Calculations on BaSrSnBiO6 [F-43m] with PBEsol (remark: doubtful: the cell and its end members may not have kept one structure) yield a Ba2SnBiO6–Sr2SnBiO6 mixing energy (Fm-3m endmembers as reference) of 2.283 meV/atom.